Computed values

Within r2SCAN on HSE06 geometries, a Tc_Ti center in rutile titania [#136] (charge 0, spin 3/2, about D2h symmetry, nucleus: Ti with 6 O at 1.92 to 1.99 Å, 3.57 Å from the atom with the most spin, mean of 4 alike) (remark: not checked against measurements) is found to have a ⁴⁷Ti quadrupolar coupling constant of -16.0 MHz.